Calculated properties

baddeleyite-type HfO2, Ru dopant on a Hf site, total magnetic moment 2 μB for q = 0 and 1 μB for q = -1 by HISS (remark: the host also self-traps holes; from an extrapolated curve; such barriers missed their lab check, and real ones can be far lower) → hole capture barrier E_b (classical, CCD, initial charge state q = -1) 1.39 eV